Task: estimate the the study of a defect (r2SCAN+rVV10, against HSE06's band edges) result for interstitial H in TlYTeSe [P63mc].
Answer: defect formation energy at mid-gap under the most favorable growth conditions 1.16 eV

Q: What does the study of a defect (r2SCAN, against HSE06's band edges) give for Ni on Cu's site in CuZn2AlS4 [I-42m]?
A: The defect formation energy at mid-gap under the most favorable growth conditions is 0.45 eV.

Task: estimate the the study of a defect (r2SCAN, against HSE06's band edges) result for the Mg_i defect in scheelite-type hafnium germanate.
Answer: defect formation energy at mid-gap under the most favorable growth conditions 3.43 eV and interstitial E_f at E_F = E_g/2 (elemental chemical potential) 0.00 eV

Task: estimate the the study of a defect (r2SCAN, against HSE06's band edges) result for the N_O defect in cesium orthovanadate [Pnma, no. 62].
Answer: defect formation energy at mid-gap under the most favorable growth conditions 1.85 eV

Q: What does the study of a defect (r2SCAN+rVV10, against HSE06's band edges) give for P on S's site in GeS2 [I-43m]?
A: The defect formation energy at mid-gap under the most favorable growth conditions is 1.27 eV.

Task: estimate the the study of a defect (r2SCAN+rVV10, against HSE06's band edges) result for Pd on Ag's site in Ag2CdGeTeSe3 [Cm].
Answer: defect formation energy at mid-gap under the most favorable growth conditions 1.21 eV

Task: estimate the the study of a defect (r2SCAN+rVV10, against HSE06's band edges) result for the H_i defect in ordered BeTe0.25Se0.75 [R3m, no. 160].
Answer: defect formation energy at mid-gap under the most favorable growth conditions 1.70 eV

Task: estimate the the study of a defect (r2SCAN, against HSE06's band edges) result for the Si_P defect in ordered Ga0.2Al0.8As0.5P0.5 [P-4m2, no. 115].
Answer: defect formation energy at mid-gap under the most favorable growth conditions 1.18 eV

Q: What does the study of a defect (r2SCAN+rVV10, against HSE06's band edges) give for the F_O defect in bismuth oxide [Fd-3m, no. 227]?
A: The defect formation energy at mid-gap under the most favorable growth conditions is -0.25 eV.

Task: estimate the the study of a defect (r2SCAN, against HSE06's band edges) result for the H_i defect in IrBiSb [P21/c, no. 14].
Answer: defect formation energy at mid-gap under the most favorable growth conditions 1.30 eV

Q: What does the study of a defect (r2SCAN, against HSE06's band edges) give for the H_i defect in CuAlTeS [Cc, no. 9]?
A: The defect formation energy at mid-gap under the most favorable growth conditions is 1.54 eV.

Task: estimate the the study of a defect (r2SCAN+rVV10, against HSE06's band edges) result for Pb on Bi's site in Bi2MgCdZnI12 [P312].
Answer: defect formation energy at mid-gap under the most favorable growth conditions 0.54 eV

Task: estimate the the study of a defect (r2SCAN+rVV10, against HSE06's band edges) result for interstitial H in Ag2HgSiTe3Se [Cm].
Answer: defect formation energy at mid-gap under the most favorable growth conditions 1.41 eV

Task: estimate the the study of a defect (r2SCAN, against HSE06's band edges) result for the Ni_i defect in Ba2SrWO6 [C2/m, no. 12].
Answer: defect formation energy at mid-gap under the most favorable growth conditions 1.39 eV and mid-gap formation enthalpy ΔH_f of the Ni interstitial (Δμ_Ni = 0 relative to the element) 1.39 eV

Task: estimate the the study of a defect (r2SCAN, against HSE06's band edges) result for the B_Si defect in NaInSi2P4 [I-4, no. 82].
Answer: defect formation energy at mid-gap under the most favorable growth conditions 1.05 eV

Task: estimate the the study of a defect (r2SCAN+rVV10, against HSE06's band edges) result for interstitial H in MgAs4 [P41212].
Answer: defect formation energy at mid-gap under the most favorable growth conditions 1.57 eV